Simulation summary

B3N2P in R32 was studied in DFT (LDA), where its volume equals 12 A^3/atom.
ScAlN2 in R3m (+1% uniaxial strain along [0001]) was studied in GLLB-SC, where its calculated direct band gap equals 5.664 eV.